{"formula": "IrSi", "sg": "Pnma, #62", "case": "diffusion of interstitial O", "xc": "RPBE on rescaled r2SCAN geometries", "remark": "not checked against measurements; one hop wasn't confirmed by a DFT saddle, so a barrier may be higher", "migration barrier for diffusion along [010] (without zero-point energy) [eV]": 0.26, "migration barrier for diffusion along [010] (with zero-point energy from r2SCAN) [eV]": 0.22}
{"formula": "TiSi", "sg": "Pnma, #62", "case": "diffusion of interstitial N", "xc": "RPBE on rescaled r2SCAN geometries", "remark": "not checked against measurements", "migration barrier for diffusion along [010] (without zero-point energy) [eV]": 0.94, "migration barrier for diffusion along [010] (with zero-point energy from r2SCAN) [eV]": 0.94}
{"formula": "MoN", "sg": "Pnma, #62", "case": "diffusion of interstitial H", "xc": "RPBE on rescaled r2SCAN geometries", "remark": "not checked against measurements", "migration barrier for diffusion along [010] (without zero-point energy) [eV]": 0.69, "migration barrier for diffusion along [010] (with zero-point energy from r2SCAN) [eV]": 0.73}